Computed values

## reaction Pt(CH2CHCH2)2* → Pt(CH2CHCH2)* + CH2CHCH2* on Si-terminated PtSi(011) (axes b < a < c) precovered with 17.7 Pt per nm², supercell area of 1.58 nm²
RPBE//rev-vdW-DF2 results
remark: the surface itself rearranges; it binds differently on the clean surface
change in transition-state energy from the clean surface, with both energies relative to the gas: 0.61 eV

## α-cristobalite SiO2(101) slab bearing 4.9 single silanols (≡Si-OH) per square nanometer of surface, band of the Mo-N stretch of N bonded to two C and Mo (3 modes per cell) at the reacting site before the step O-Mo(NMe2)3* → O-MoH(NMe2)2* + MeN=CH2 (earlier: Mo(NMe2)4 binds at O-H and loses NMe2 as HNMe2), 1.6 nm² surface cell
rev-vdW-DF2 results
remark: such values missed their lab check in r2SCAN+rVV10; less sure, as it couples to atoms that were held
intensity-weighted ⟨ν̃_harm⟩: 531 cm⁻¹

## OH-terminated amorphous InGaZnO4 (6.9 OH nm⁻²), band of the O-H stretch of OH bonded to Ga and In (one mode per cell) at the reacting site before the step O-H* + SiH3(NiPr2) → O-SiH3* + HNiPr2, 1.2 nm² surface cell
DFT (PBEsol) results
remark: not checked against measurements; one small patch, and a learned potential made the glass; rough, from few k-points
IIR per cell (in-plane, x + y): 37 km/mol

## an O vacancy near the interface of orthorhombic HfO2(100) on amorphous SiO2, 5.8 Å into the orthorhombic HfO2 from interface 1, total charge 0, reaction: among the atoms of the O vacancy + H2, a step that breaks Hf-H and forms Hf-H and Hf-H
r²SCAN+rVV10 results
remark: one path at one site in one model; a more direct path may be much lower; the start was held apart, and is no minimum; a doubtful saddle; no saddle lies above both ends; not checked against measurements
forward activation energy: 0.00 eV

## amorphous oxide of In and Zn in the atomic ratio 1:5, H atom (neighbours Zn at 1.76 Å (which has 2 O), Zn at 1.78 Å (4 O), Zn at 2.12 Å (4 O); nearest O at 2.55 and 2.62 Å) at an O vacancy with one H 2.7 Å away (charge -1; as H on metal; the missing O was bonded to 4 Zn; the metals nearest to the vacant site are Zn at 1.6 Å, Zn at 1.7 Å, Zn at 1.7 Å, Zn at 2.8 Å and Zn at 3.1 Å)
HSE06 on r²SCAN geometries results
remark: such values missed their lab check, which had only other elements; a learned potential made the glass; metals trap two of the electrons, and in HSE06 such forms are almost never as stable as charge +1
NQCC C_Q for ²H: -0.037 MHz
asymmetry ηQ of the quadrupole coupling tensor: 0.51

## ordered In0.5Ga0.5As, PKA on the In sublattice, CuAu-ordered zinc blende, PKA bonded to 4 As, 144-atom supercell, 0 K, recoil along [1 0.68 -0.52], 62° from the nearest bond direction, impact parameter 1.3 Å to the As atom 4.7 Å ahead
r²SCAN molecular dynamics results
max. KE of any other atom (E_PKA = 6.91 eV): 2.3 eV
max. KE of any other atom (E_PKA = 8.29 eV): 2.0 eV
max. KE of any other atom (E_PKA = 9.95 eV): 0.7 eV
max. KE of any other atom (E_PKA = 10.9 eV): 0.8 eV
max. KE of any other atom (E_PKA = 11.9 eV): 0.9 eV

## S_O near the interface of monolayer MoS2 capped with amorphous HfO2, interface 1, depth 1.2 Å into a-HfO2, 3 hafnium neighbors
HSE06+D3(BJ) results
remark: one site in one model; includes a wider rearrangement of the stack; not converged with the cell's size; this method missed its lab check
(+4/0) charge transition level above the a-HfO2 VBM: 1.99 eV
Ec − E(+4/0), amorphous HfO2: 3.56 eV

## dissociation of adsorbed SiBrI into adsorbed SiI and Br on Mo/Si-terminated tetragonal MoSi2(110)
rev-vdW-DF2 results
remark: this method missed its lab check; no saddle, as the path falls straight to the products
energy barrier of the proposed pathway from the adsorbed reactant: 0.00 eV

## theta-Al2O3 (C2/m), interstitial H next to interstitial H, charge +1, spin 1/2, about C1 symmetry, nucleus: O with 3 Al at 1.74 to 1.83 Å, 2.46 Å from the atom with the most spin
DD-PBE0 on HSE06 geometries results
remark: this charge is never the stable one
a_iso(¹⁷O): -31.6 MHz
anisotropic ¹⁷O hyperfine coupling constant b (A∥ = a + 2b): -7.05 MHz
¹⁷O quadrupole coupling constant: 3.55 MHz
local spin population from Voronoi analysis: 0.040 electrons

## cubic scandium sesquioxide (Ia-3), arsenic diffusing interstitially, path: the lowest for long-range travel, charge -1
DFT (PBEsol) results
remark: not checked against measurements
ΔP_min, lowest principal value of the transition-state elastic dipole tensor less the orientational average of the ground-state one (P > 0 for expansion): -4.6 eV
intermediate principal value of the saddle-point elastic dipole tensor relative to the orientation-averaged ground state (positive = expansive): 5.6 eV
ΔP_max, largest principal elastic dipole of the transition state after subtracting the orientation-averaged ground-state dipole (positive for dilatation of the crystal): 11.7 eV

## CH3C(CH3)N(a) → CH3CCH3(a) + N(a) on the Al-terminated (10-11) face of Ni2Al3
optB88-vdW//rev-vdW-DF2 results
remark: the same calculation in rev-vdW-DF2 missed its lab check
barrier height from the adsorbed reactant to the transition state: 0.75 eV

## diamond cubic elemental silicon, complex of substitutional bismuth and interstitial fluorine, most stable configuration of each charge state
hybrid DFT (HSE06) results
remark: the pair may not be bound; a charge isn't stable at this strain
defect level (+2/0) above Ev with -2% biaxial strain in the (001) plane, in the energetically preferred orientation: -0.003 eV

## cubic Y2O3 (Ia-3), N on O's site, net spin 1 μB at charge 0 and 0 μB at charge -1
DFT (r2SCAN) results
remark: such values missed their lab check
PL FWHM (0 K, electron capture, initial charge 0): 0.52 eV

## ferroelectric lithium metatantalate (R3c), silver-on-tantalum substitution
r²SCAN with HSE06 band edges results
remark: such peaks were too low in GaN
emission peak energy for radiative hole capture in charge state -3: 1.90 eV

## zinc-blende cadmium(II) telluride, fluorine-on-tellurium substitution
r²SCAN+rVV10 results
nearest-neighbour F–Cd distance, charge state +1: 2.21 Å
off-centre displacement of the F atom at charge +1: 0.89 Å
nearest-neighbour F–Cd distance, charge state -1: 2.23 Å
off-centre displacement of the F atom at charge -1: 1.22 Å

## baddeleyite-type hafnium(IV) oxide, complex of a niobium-on-hafnium substitution and an oxygen self-interstitial, charge 0, spin 1/2, about C1 symmetry, nucleus: O with 2 O at 2.03 to 2.28 Å and 3 Hf at 2.11 to 2.35 Å, part of the defect and with the most spin
hybrid DFT (HSE06) results
remark: this charge is never the stable one
a_iso(¹⁷O): -57.8 MHz
anisotropic ¹⁷O hyperfine coupling constant b (A∥ = a + 2b): -96.3 MHz
¹⁷O quadrupole coupling constant: -8.60 MHz
asymmetry of the EFG tensor: 0.24
local spin population from Voronoi analysis: 0.592 electrons
spin-up minus spin-down s occupation in the atom's PAW sphere: 0.011 electrons

## amorphous oxide of In and Ga in the atomic ratio 3:1, 54 In atoms, no defects, quench #8
r²SCAN with semicore states results
remark: such values missed their lab check, which had only other elements; a learned potential made the glass
mean absolute C_Q(¹¹⁵In) (all sites): 208 MHz
site-averaged magnitude of the ¹¹⁵In NMR quadrupolar coupling C_Q (18 sites with 5 O in the first coordination shell): 227 MHz
site-averaged magnitude of the ¹¹⁵In NMR quadrupolar coupling C_Q (33 sites with 6 O in the first coordination shell): 198 MHz

## amorphous oxide of In and Zn in the atomic ratio 5:1, O atom (neighbours In at 2.05 Å (which has 4 O), In at 2.15 Å (5 O), In at 2.25 Å (5 O), In at 2.38 Å (6 O); 2.63 Å from the defect) at an O vacancy (charge +2; the missing O was bonded to 2 In and 2 Zn; nearest metals Zn at 2.3 Å, In at 2.4 Å, In at 2.4 Å, Zn at 2.7 Å and In at 3.8 Å)
DFT (r2SCAN) results
remark: such values missed their lab check; a learned potential made the glass
C_Q (e²qQ/h) of ¹⁷O: -1.77 MHz
asymmetry ηQ of the quadrupole coupling tensor: 0.66

## MgO (Fm-3m), Pd on Mg's site, charge -1, spin 1/2, about D4h symmetry, nucleus: Mg with 6 O at 1.92 to 2.13 Å, 4.3 Å from the atom with the most spin, mean of 2 alike
hybrid DFT (HSE06) results
CQ(²⁵Mg): -12.0 MHz
asymmetry of the EFG tensor: 0.00
local spin population from Voronoi analysis: -0.001 electrons

## cubic molybdenum (Mo) (Im-3m), step edge parallel to [1-11] between (110) terraces, single-layer height, without reconstruction
LDA on rescaled PBEsol geometries results
remark: not checked against measurements; not resolved from the numerical error
step-step repulsion strength A (energy per length A/w² at step spacing w): 64 meV Å

## rhombohedral perovskite lanthanum aluminium oxide, nitrogen-on-oxygen substitution, total magnetic moment 0 μB for q = +3 and 1 μB for q = +2, metastable configuration at q = +3
DFT (r2SCAN) results
remark: one charge is never the lowest (negative U); one charge would lose its carrier to a band; this method missed its lab check
(3+/2+) defect level above the top of the valence band: -0.35 eV
(3+/2+) defect level below the bottom of the conduction band: 4.74 eV

## clean Rh(111) surface, surface Rh atom (bonded to 9 Rh, and to Cl of the adsorbate; level with the adsorbate-free surface's top heavy atom; one of 4 alike) beside the adsorbed product of the step TaCl5 → TaCl4* + Cl*, surface coverage 1.01 nm⁻²
r²SCAN on r²SCAN+rVV10 geometries results
remark: the product may have lower forms
Q_Bader of Rh (ground state): 0.08 e
q_Bader(Rh) with the core hole (hole charge included): -0.05 e
peak-to-peak variation of the initial-state rhodium 3d5/2 shift among like atoms: 0.12 eV

## clean W(110) surface, Cl atom (bonded to Ta, and to W of the surface; one of 2 alike) of intact adsorbed TaCl5, surface coverage 0.88 nm⁻²
r²SCAN on r²SCAN+rVV10 geometries results
remark: partly dissociated, with a bond stretched by over 18%; at best metastable, as a reacted form is lower
Q_Bader of Cl (ground state): -0.60 e
q_Bader(Cl) with the core hole (hole charge included): -0.06 e
core-hole-induced increase in the adsorbate's Bader electron count (overestimates CT): 0.69

## SiO2/Si0.75Ge0.25(110) strained to Si, O atom (bonded to 1 B at 1.36 Å and 1 Si at 1.62 Å with an angle of 130°; bonded to the added B; 5.2 Å into the amorphous SiO2 from the interface) at a Si dangling bond (backed by three O) with B in place of the Si (charge 0; 4.1 Å into the amorphous SiO2 from the interface) in a stack
r²SCAN ΔSCF on HSE06 geometries results
remark: atoms' shifts narrowly missed their lab check; one small model of the interface
O 1s XPS peak shift toward higher binding energy from the average position inside the amorphous SiO2 before the defect is introduced: 0.12 eV